Compound & Symmetry & Case & Functional & Remark & Result \\
\hline
ferroelectric orthorhombic HfO₂ & - & defect pair of a Sr atom occupying a Hf lattice site and a Ti atom occupying a Hf lattice site (SrHf–TiHf), in its lowest form at each charge & r²SCAN & not checked against measurements & minimum principal component of the elastic dipole tensor, charge state -2, Fermi level at the valence band maximum (positive for expansion) 11.0 eV; middle principal elastic dipole moment at charge -2, Fermi level at VBM (sign convention: positive expands the crystal) 14.3 eV; largest elastic dipole eigenvalue at charge -2, Fermi energy at the valence-band maximum (positive if the lattice expands) 23.1 eV \\
cubic Y₂O₃ & Ia-3 & defect pair of a Ca atom occupying an Y lattice site and a Ca atom occupying an Y lattice site (CaY–CaY), in its lowest form at each charge & HSE06 & the pair may not be bound; not checked against measurements & minimum principal component of the elastic dipole tensor, charge state -2, Fermi level at the valence band maximum (positive for expansion) 6.4 eV; middle principal elastic dipole moment at charge -2, Fermi level at VBM (sign convention: positive expands the crystal) 6.6 eV; largest elastic dipole eigenvalue at charge -2, Fermi energy at the valence-band maximum (positive if the lattice expands) 7.6 eV \\
periclase (MgO) & - & defect pair of a N atom occupying an O lattice site and a Sc atom occupying a Mg lattice site (NO–ScMg), in its lowest form at each charge & DD-r2SCAN & the supercell may bias an open shell's anisotropy; not checked against measurements & minimum principal component of the elastic dipole tensor, charge state +1, Fermi level at the valence band maximum (positive for expansion) 5.1 eV; middle principal elastic dipole moment at charge +1, Fermi level at VBM (sign convention: positive expands the crystal) 9.3 eV; largest elastic dipole eigenvalue at charge +1, Fermi energy at the valence-band maximum (positive if the lattice expands) 11.7 eV \\
wurtzite AlN & P6₃mc & defect pair of a Sc atom occupying an Al lattice site and an Al-site vacancy (ScAl–VAl), in its lowest form at each charge & r²SCAN & not checked against measurements & minimum principal component of the elastic dipole tensor, charge state -1, Fermi level at the valence band maximum (positive for expansion) -1.9 eV; middle principal elastic dipole moment at charge -1, Fermi level at VBM (sign convention: positive expands the crystal) 20.2 eV; largest elastic dipole eigenvalue at charge -1, Fermi energy at the valence-band maximum (positive if the lattice expands) 21.8 eV \\